Simulation summary

1. amorphous SiO2 with an areal fluorine density of 4.1 atoms/nm², etch step (*O)SiF3 + HCl(g) → *OH + SiClF3(g) (HCl breaking the last Si-O back bond; once the site has reacted with 2 HF), Si site, reactant r(Si-F) = 1.56, 1.57, 1.57 Å and r(Si-O) = 1.60 Å, rupture of the 1.60 Å bond, A_cell = 1.45 nm²: transition-state theory on RPBE//r2SCAN+rVV10 (remark: r2SCAN+rVV10 missed its lab check on barriers; one patch of a glass that a learned potential made; one site of one small amorphous model; the surface is metastable, as it has a lower form) log10 of the rate of crossing the barrier in s⁻¹ (from the gas at 1 Torr, per free site, 25 °C) -30.8, log10 of the rate of crossing the barrier in s⁻¹ (from the gas at 1 Torr, per free site, 250 °C) -16.8, log10 of the rate of crossing the barrier in s⁻¹ (from the gas at 1 Torr, per free site, 600 °C) -9.2